With r2SCAN+rVV10 on r2SCAN geometries, we obtain for an Na atom inserted into amorphous GeS2 (in charge state +1, mean value across supercells) (remark: not checked against measurements; a learned potential made the glass; the guest binds to a flaw of the glass in some cells) a ΔE‡ for 10 Å migration from the lowest-energy site of 0.39 eV.